First-principles data

wurtzite AlN, antisite N on the Al sublattice (N$_\text{Al}$), charge -2, spin 1, about Cs symmetry, nucleus: Al with 4 N at 1.88 to 1.89 Å, 4.47 Å from the atom with the most spin, mean of 2 alike by r²SCAN on HSE06 geometries (remark: the isotropic part lacks core polarization) => ²⁷Al isotropic hyperfine coupling constant 2.82 MHz, axial part b of the aluminum-27 hyperfine interaction (A∥ = A$_{iso}$ + 2b) 0.39 MHz
alpha-Al$_{2}$O$_{3}$ [R$\bar{3}$c, #167], vacancy–Ge defect pair (V$_\text{Al}$–Ge$_\text{Al}$), charge 0, spin 1, about C1 symmetry, nucleus: Al with 6 O at 1.79 to 2.04 Å, 1.94 Å from the atom with the most spin, mean of 2 alike by r²SCAN on HSE06 geometries (remark: the ground state is unsure; the isotropic part lacks core polarization) => ²⁷Al isotropic hyperfine coupling constant -7.46 MHz, axial part b of the aluminum-27 hyperfine interaction (A∥ = A$_{iso}$ + 2b) 0.56 MHz